DFT results

Crystal	Case	Method	Average dynamical charge of Nb, Born (transverse) [e]	Average dynamical charge of Zr, Born (transverse) [e]	Average dynamical charge of Ba, Born (transverse) [e]	Average dynamical charge of O, Born (transverse) [e]
polar orthorhombic (Pca21) ZrO2 with Ba on 6.25% of the cation sites and Nb on 12.5% of the cation sites	stress-free, one quasi-random Zr26Nb4Ba2O64 cell	r²SCAN+rVV10	6.25	5.43	2.88	-2.69